Computed values

formula, space group, case, method, remark, formation energy [eV]
scandium indium gallium nitride Sc₂In₂GaN₅, #160, "neutral N vacancy (VN) (site 3 of 5), 30-atom host supercell, chemical potentials taken from the elemental phases", r2SCAN, doubtful: it includes the strain energy of another functional's geometry, 3.49
strontium copper germanide SrCu₃Ge₂, #194, "neutral interstitial Sr (Srᵢ), 36-atom host supercell, chemical potentials taken from the elemental phases", r2SCAN, -, 2.58